First-principles data

[a collision-limit estimate on PBE0-D3(BJ)] gas-phase reaction Cu(acac)(thf) → Cu(acac) + THF, acac: acetylacetonato, thf: tetrahydrofuran (remark: not checked against measurements): log10 of an upper bound on the high-pressure rate constant in s⁻¹ (200 °C) = 9.2, log10 of an upper bound on the high-pressure rate constant in s⁻¹ (300 °C) = 10.8, log10 of an upper bound on the high-pressure rate constant in s⁻¹ (400 °C) = 11.8
[a collision-limit estimate on CCSD(T)//PBE0-D3(BJ)] gas-phase reaction ZrCl3(NEtMe) → ZrCl3 + NEtMe (remark: not checked against measurements): log10 of an upper bound on the high-pressure rate constant in s⁻¹ (200 °C) = -23.2, log10 of an upper bound on the high-pressure rate constant in s⁻¹ (300 °C) = -15.8, log10 of an upper bound on the high-pressure rate constant in s⁻¹ (400 °C) = -10.6
[a collision-limit estimate on CCSD(T)//PBE0-D3(BJ)] gas-phase reaction Si(OEt)4 → Si(OEt)3 + OEt (remark: not checked against measurements): log10 of an upper bound on the high-pressure rate constant in s⁻¹ (200 °C) = -36.4, log10 of an upper bound on the high-pressure rate constant in s⁻¹ (300 °C) = -26.2, log10 of an upper bound on the high-pressure rate constant in s⁻¹ (400 °C) = -19.1
[a collision-limit estimate on PBE0-D3(BJ)] the gas-phase reaction GaCl2(OAc) → GaCl2 + OAc (remark: not checked against measurements): log10 of an upper bound on the high-pressure rate constant in s⁻¹ (200 °C) = -27.1, log10 of an upper bound on the high-pressure rate constant in s⁻¹ (300 °C) = -19.0, log10 of an upper bound on the high-pressure rate constant in s⁻¹ (400 °C) = -13.3
[a collision-limit estimate on PBE0-D3(BJ)] gas-phase reaction SbH2Cl → SbH2 + Cl (remark: not checked against measurements): log10 of an upper bound on the high-pressure rate constant in s⁻¹ (200 °C) = -18.8, log10 of an upper bound on the high-pressure rate constant in s⁻¹ (300 °C) = -12.7, log10 of an upper bound on the high-pressure rate constant in s⁻¹ (400 °C) = -8.5
[a collision-limit estimate on ωB97M(2)//PBE0-D3(BJ)] the gas-phase reaction [Li(NMe2)]2 → 2 Li(NMe2) (remark: not checked against measurements): log10 of an upper bound on the high-pressure rate constant in s⁻¹ (200 °C) = -6.8, log10 of an upper bound on the high-pressure rate constant in s⁻¹ (300 °C) = -2.4, log10 of an upper bound on the high-pressure rate constant in s⁻¹ (400 °C) = 0.7
[a collision-limit estimate on PBE0-D3(BJ)] gas-phase reaction Al(MeCp)3 → Al(MeCp)2 + MeCp (remark: not checked against measurements): log10 of an upper bound on the high-pressure rate constant in s⁻¹ (200 °C) = -7.5, log10 of an upper bound on the high-pressure rate constant in s⁻¹ (300 °C) = -2.5, log10 of an upper bound on the high-pressure rate constant in s⁻¹ (400 °C) = 1.0
[a collision-limit estimate on r2SCAN-D4//PBE0-D3(BJ)] the gas-phase reaction TiCpEt3 → TiCpEt2 + Et (remark: not checked against measurements): log10 of an upper bound on the high-pressure rate constant in s⁻¹ (200 °C) = -2.2, log10 of an upper bound on the high-pressure rate constant in s⁻¹ (300 °C) = 1.6, log10 of an upper bound on the high-pressure rate constant in s⁻¹ (400 °C) = 4.3
[a collision-limit estimate on PBE0-D3(BJ)] gas-phase reaction Bi(OH)2 → Bi(OH) + OH (remark: not checked against measurements): log10 of an upper bound on the high-pressure rate constant in s⁻¹ (200 °C) = -11.2, log10 of an upper bound on the high-pressure rate constant in s⁻¹ (300 °C) = -6.4, log10 of an upper bound on the high-pressure rate constant in s⁻¹ (400 °C) = -3.0
[a collision-limit estimate on ωB97M(2)//PBE0-D3(BJ)] the gas-phase reaction SnCl3(NHMe) → SnCl3 + NHMe (remark: not checked against measurements): log10 of an upper bound on the high-pressure rate constant in s⁻¹ (200 °C) = -12.0, log10 of an upper bound on the high-pressure rate constant in s⁻¹ (300 °C) = -6.6, log10 of an upper bound on the high-pressure rate constant in s⁻¹ (400 °C) = -2.9
[a collision-limit estimate on ωB97M-V//PBE0-D3(BJ)] gas-phase reaction BMe2(StBu) → BMe2 + StBu (remark: not checked against measurements): log10 of an upper bound on the high-pressure rate constant in s⁻¹ (200 °C) = -29.1, log10 of an upper bound on the high-pressure rate constant in s⁻¹ (300 °C) = -20.5, log10 of an upper bound on the high-pressure rate constant in s⁻¹ (400 °C) = -14.6
[a collision-limit estimate on CCSD(T)//PBE0-D3(BJ)] gas-phase reaction AsCl2(NiPr2) → AsCl2 + NiPr2 (remark: not checked against measurements): log10 of an upper bound on the high-pressure rate constant in s⁻¹ (200 °C) = -7.5, log10 of an upper bound on the high-pressure rate constant in s⁻¹ (300 °C) = -2.7, log10 of an upper bound on the high-pressure rate constant in s⁻¹ (400 °C) = 0.7
[a collision-limit estimate on r2SCAN-D4//PBE0-D3(BJ)] the gas-phase reaction GaCl2(NCO) → GaCl2 + NCO (remark: not checked against measurements): log10 of an upper bound on the high-pressure rate constant in s⁻¹ (200 °C) = -24.0, log10 of an upper bound on the high-pressure rate constant in s⁻¹ (300 °C) = -16.6, log10 of an upper bound on the high-pressure rate constant in s⁻¹ (400 °C) = -11.4
[a collision-limit estimate on ωB97M-V//PBE0-D3(BJ)] gas-phase reaction Ti(NMe2)(OH)3 → Ti(NMe2)(OH)2 + OH (remark: not checked against measurements): log10 of an upper bound on the high-pressure rate constant in s⁻¹ (200 °C) = -30.0, log10 of an upper bound on the high-pressure rate constant in s⁻¹ (300 °C) = -21.7, log10 of an upper bound on the high-pressure rate constant in s⁻¹ (400 °C) = -15.9
[a collision-limit estimate on CCSD(T)//PBE0-D3(BJ)] gas-phase reaction Cd(OH) → Cd + OH (remark: not checked against measurements): log10 of an upper bound on the high-pressure rate constant in s⁻¹ (200 °C) = 0.7, log10 of an upper bound on the high-pressure rate constant in s⁻¹ (300 °C) = 3.1, log10 of an upper bound on the high-pressure rate constant in s⁻¹ (400 °C) = 4.9
[a collision-limit estimate on r2SCAN-D4//PBE0-D3(BJ)] gas-phase reaction SbCl3(NMe3) → SbCl3 + NMe3 (remark: not checked against measurements): log10 of an upper bound on the high-pressure rate constant in s⁻¹ (200 °C) = 11.6, log10 of an upper bound on the high-pressure rate constant in s⁻¹ (300 °C) = 12.8
[a collision-limit estimate on CCSD(T)//PBE0-D3(BJ)] gas-phase reaction [Cu(OH)]2 → 2 Cu(OH) (remark: not checked against measurements; a large T1 diagnostic): log10 of an upper bound on the high-pressure rate constant in s⁻¹ (200 °C) = -7.1, log10 of an upper bound on the high-pressure rate constant in s⁻¹ (300 °C) = -3.0, log10 of an upper bound on the high-pressure rate constant in s⁻¹ (400 °C) = -0.1
[a collision-limit estimate on ωB97M-V//PBE0-D3(BJ)] gas-phase reaction Cr(CO)5(SMe2) → Cr(CO)5 + Me2S (remark: not checked against measurements): log10 of an upper bound on the high-pressure rate constant in s⁻¹ (200 °C) = 4.4, log10 of an upper bound on the high-pressure rate constant in s⁻¹ (300 °C) = 6.9, log10 of an upper bound on the high-pressure rate constant in s⁻¹ (400 °C) = 8.6
[a collision-limit estimate on CCSD(T)//PBE0-D3(BJ)] the gas-phase reaction AlMe2(NH2) → AlMe(NH2) + Me (remark: not checked against measurements): log10 of an upper bound on the high-pressure rate constant in s⁻¹ (200 °C) = -20.0, log10 of an upper bound on the high-pressure rate constant in s⁻¹ (300 °C) = -13.3, log10 of an upper bound on the high-pressure rate constant in s⁻¹ (400 °C) = -8.6
[a collision-limit estimate on r2SCAN-D4//PBE0-D3(BJ)] gas-phase reaction TiF2(OH)2 → TiF(OH)2 + F (remark: not checked against measurements): log10 of an upper bound on the high-pressure rate constant in s⁻¹ (200 °C) = -47.6, log10 of an upper bound on the high-pressure rate constant in s⁻¹ (300 °C) = -36.4, log10 of an upper bound on the high-pressure rate constant in s⁻¹ (400 °C) = -28.5
[a collision-limit estimate on CCSD(T)//PBE0-D3(BJ)] the gas-phase reaction La(tBu)Cl2 → LaCl2 + tBu (remark: not checked against measurements): log10 of an upper bound on the high-pressure rate constant in s⁻¹ (200 °C) = -8.4, log10 of an upper bound on the high-pressure rate constant in s⁻¹ (300 °C) = -3.6, log10 of an upper bound on the high-pressure rate constant in s⁻¹ (400 °C) = -0.2
[a collision-limit estimate on CCSD(T)//PBE0-D3(BJ)] the gas-phase reaction SiMe3(SH) → SiMe3 + SH (remark: not checked against measurements): log10 of an upper bound on the high-pressure rate constant in s⁻¹ (200 °C) = -25.5, log10 of an upper bound on the high-pressure rate constant in s⁻¹ (300 °C) = -18.1, log10 of an upper bound on the high-pressure rate constant in s⁻¹ (400 °C) = -12.8
[a collision-limit estimate on PBE0-D3(BJ)] gas-phase reaction Mn(MeCp)(CO)3 → Mn(MeCp)(CO)2 + CO (remark: not checked against measurements; a ground state's spin is unsure): log10 of an upper bound on the high-pressure rate constant in s⁻¹ (200 °C) = -3.2, log10 of an upper bound on the high-pressure rate constant in s⁻¹ (300 °C) = 0.7, log10 of an upper bound on the high-pressure rate constant in s⁻¹ (400 °C) = 3.4
[a collision-limit estimate on ωB97M(2)//PBE0-D3(BJ)] gas-phase reaction ZnMe(OSiH3) → Zn(OSiH3) + Me (remark: not checked against measurements): log10 of an upper bound on the high-pressure rate constant in s⁻¹ (200 °C) = -18.3, log10 of an upper bound on the high-pressure rate constant in s⁻¹ (300 °C) = -12.0, log10 of an upper bound on the high-pressure rate constant in s⁻¹ (400 °C) = -7.6